First-principles data

Ni₃Nb₂S₈ [Pbam]; r2SCAN meta-GGA; shear modulus G 30.6 GPa; Young modulus 71.7 GPa; negative ratio of transverse to axial strain 0.17; theoretical density 4.18 g/cc; bulk modulus of elasticity 30.9 GPa; universal anisotropy index A^U 1.5
Y₂Se₃O₁₂ [R3̄c]; r2SCAN meta-GGA; energy offset between the first and second valence bands 0.00 eV
C₂₂H₃₂N₈O₁₀PtS₄ [P1̄]; r2SCAN+rVV10; mean Bader atomic volume of nitrogen 11.8 Å^3; mean Bader atomic volume of hydrogen 4.5 Å^3; mean Bader atomic volume of platinum 22.9 Å^3; mean Bader atomic volume of carbon 8.9 Å^3; mean Bader atomic volume of oxygen 17.6 Å^3; mean Bader atomic volume of sulfur 24.6 Å^3
CrMgNa₂H₆ [P4/mmm]; r2SCAN meta-GGA; Cr 3d orbital occupancy per atom 4.9; occupied Cr 3d band centre relative to EF -3.06 eV; H 1s orbital occupancy per atom 1.5; occupied H 1s band centre relative to EF -5.37 eV
Mo₃V₈ [C2/m]; r2SCAN meta-GGA; ρ × λ (worst axis) 8.04 ×10⁻¹⁶ Ω m²
Sn₆Pt₅Mg₄ [R3m]; r2SCAN meta-GGA (remark: metallic, and in good metals electrons carry most of the heat); bulk/shear modulus ratio 2.93; longitudinal sound velocity vL 4.01 km s⁻¹; transverse acoustic velocity 1.94 km s⁻¹; average sound velocity 2.18 km s⁻¹; θ_Debye 235 K; amorphous limit of the lattice thermal conductivity 0.57 W/(m·K)
KSrScCl6 [P-31c]; r2SCAN+rVV10; ⟨q_Bader⟩(K) 0.87 e; ⟨q_Bader⟩(Sr) 1.64 e; ⟨q_Bader⟩(Sc) 2.03 e; ⟨q_Bader⟩(Cl) -0.76 e
BiBaO₃ [Imma]; r2SCAN meta-GGA; O 2p orbital occupancy per atom 5.1; occupied O 2p band centre relative to EF -3.18 eV